Computed values

SbAs3Se8 (#8) by HSE06+D3(BJ) (remark: doubtful: it includes the strain energy of another functional's geometry) -> energy of mixing from AsSe2 and SbSe2 in the C2/m structure 9.756 meV/atom